First-principles data

the emplectite CuBiS2(100) surface (thickness t = 15.4 Å) was studied in GGA-PBEsol, where its surface formation energy equals 0.42 J/m2.
Within PET-OMat-S (machine-learned potential), the Hg2ZnTe3(010) surface (Imm2, orthorhombic) (thickness t = 6.9 Å) is found to have a surface formation energy of 0.13 J/m2.
the NbMo2(010) surface (Fmmm, orthorhombic) (thickness t = 9.0 Å) was studied in GGA-PBE (remark: doubtful: it includes the strain energy of another functional's geometry), where its surface formation energy equals 2.58 J/m2.
The (110) surface of YVO4 (I41/amd) (5.0 Å film) was studied in GGA-PBEsol, where its surface formation energy equals 0.78 J/m2.
the PbSn4SeTe4(110) surface (I4mm, tetragonal) (thickness t = 12.8 Å) was studied in PET-MAD-S 1.6 (machine-learned potential), where its surface formation energy equals 0.13 J/m2.
the wurtzite indium monoantimonide(11-20) surface (thickness t = 6.9 Å) was studied in rev-vdW-DF2 (remark: doubtful: it includes the strain energy of another functional's geometry), where its surface formation energy equals 0.44 J/m2.
the AuCuSn2(10-10) surface (P-3m1, trigonal) (thickness t = 14.7 Å) was studied in r²SCAN+rVV10+SOC (remark: doubtful: it includes the strain energy of another functional's geometry), where its surface formation energy equals 0.97 J/m2.
Within PET-OMat-S (machine-learned potential), the Al2AsSb(010) surface (Cm, monoclinic) (thickness t = 5.3 Å) is found to have a surface formation energy of 0.19 J/m2.